| compound | system | functional | remark | result |
|---|---|---|---|---|
| non-crystalline In-Zn oxide of metal composition In:Zn = 2:1 | Zn atom (bonded to 4 O; 3.78 Å from the defect) (the lower in shift of 2 such) at an O vacancy (charge +2; the missing O was bonded to 3 In; nearest metals In at 2.0 Å, In at 2.3 Å, Zn at 3.3 Å, In at 3.3 Å and In at 3.6 Å) | r²SCAN | not checked against measurements; a learned potential made the glass; the structure isn't a minimum in HSE06; includes a lasting rearrangement of the glass; without the cell's charged background, about 0.2 eV higher per unit of positive charge; with the core hole its sign may differ | initial-state zinc 1s core-electron binding energy minus its mean value in the film without defects -0.13 eV; initial-state contribution to the Zn 1s binding energy shift, referenced to the same atom with no defect present -0.11 eV |
| bare TiN(100) | ordered monolayer of the amine C4H11N (R-NH2 → RNH2*, R = butyl), 4.48 molecules per nm², 2 per cell | BEEF-vdW on rev-vdW-DF2 geometries | this kind of calculation missed its lab check; such changes were mostly too negative; its size may be too small, as electrons can leak through the layer | coating-induced work function change -1.07 eV |
| interstitial O defect near the a-Al2O3/β-Ga2O3 interface with (-201) orientation | 0.7 Å into the β-Ga2O3 from interface 1, bonded to 3 Ga at charge +1, bonded to 3 Ga at charge -2 | HSE06 | one site in one model; the defect moves or rebonds away from this site; not converged with the cell's size; its depth differs with its charge; this method missed its lab check | (0/-2) CTL referenced to the VBM of β-Ga2O3 3.32 eV; transition level below conduction band of β-Ga2O3 (0/-2) 0.87 eV; E_t − E_v (0/-2), a-Al2O3 2.63 eV; (0/-2) charge transition level below the CBM of amorphous Al2O3 2.81 eV |
| amorphous Ga-Zn oxide (Ga:Zn = 1:1) | O atom (neighbours Ga at 1.79 Å (which has 4 O), Zn at 1.96 Å (4 O), Zn at 1.99 Å (4 O)), defect-free, quenched sample 4, 1 eV broadening, energy scale calibrated to ZnO's measured peak | r²SCAN with half a core hole | such values missed their lab check; a learned potential made the glass | oxygen K-edge photoabsorption onset (defined by σ reaching 0.25 Mb) 532.00 eV; centroid energy of the O K-edge absorption spectrum between 528 and 548 eV 538.91 eV; E_peak (O K-edge XAS, peak 1 of 3) 535.2 eV; energy of the 2nd of 3 maxima in the oxygen K-edge X-ray absorption spectrum 538.3 eV; oxygen K-edge NEXAFS peak position (3rd peak out of 3) 543.6 eV |